Relaxed structures from a DFT study of a free-standing (011) film of 8 cation layers cut from polar orthorhombic (Pca21) HfO2; polar axis c, in-plane lattice relaxed, with areas as cut, bare, faces named by its polarization as cut

They can include metastable forms, forms that only their symmetry keeps from distorting, and reference structures, such as a clean host or a free molecule. Many lattices were held, and may come from another functional. Learned potentials proposed many of the starting structures, and made any amorphous part.

A film (16 Hf and 32 O atoms), relaxed in r2SCAN+rVV10 with the lattice free:
48
Lattice="5.3098 0.0938 0 0.1276 7.0014 0 0 0 27.4" pbc="T T F"
O 1.679 1.761 7.05
O 4.443 1.756 6.985
O 1.268 5.221 7.238
Hf 0.486 0.133 7.359
O 3.968 4.517 7.504
Hf 0.344 3.346 7.587
Hf 3.134 1.727 8.645
O 4.461 6.881 8.729
Hf 2.845 5.266 8.946
O 1.669 0.139 8.968
O 1.937 3.382 9.121
O 4.83 2.787 9.302
O 4.111 5.072 10.576
O 3.415 1.143 10.68
Hf 5.3 6.948 10.705
O 1.445 5.349 10.778
Hf 0.503 3.473 10.99
O 0.799 1.447 11.406
O 2.257 3.307 12.097
Hf 2.624 1.347 12.54
Hf 3.12 5.028 12.549
O 4.451 6.733 12.609
O 4.898 3.859 12.707
O 1.899 6.603 13.168
O 3.851 1.787 14.179
O 1.219 1.869 14.246
Hf 0.041 0.118 14.392
O 3.303 4.534 14.528
Hf 5.183 3.471 14.784
O 0.615 5.199 14.892
O 3.972 6.898 15.878
Hf 2.65 1.742 15.983
Hf 2.322 5.367 16.129
O 1.182 0.226 16.192
O 1.51 3.367 16.437
O 4.334 2.815 16.507
O 3.674 5.06 17.617
Hf 4.952 6.961 17.889
O 3.041 1.088 17.978
O 1.146 5.383 17.963
Hf 5.17 3.681 18.35
O 0.442 1.573 18.567
Hf 2.617 5.241 19.507
Hf 2.176 1.756 19.623
O 3.681 3.309 19.646
O 4.5 6.074 19.595
O 1.252 3.631 19.873
O 2.106 6.969 20.415
